{"formula": "substrate-free HfO2 film with a thickness of 5 cation layers, cut parallel to the (111) plane of the polar Pca21 crystal", "case": "polar axis c, with 1 × (3 O replaced by 2 N) on each face per 45 Å² cell", "xc": "PBEsol on r²SCAN+rVV10 geometries", "remark": "not checked against measurements", "E_vac(P+ face) − E_vac(P− face) [eV]": -1.35}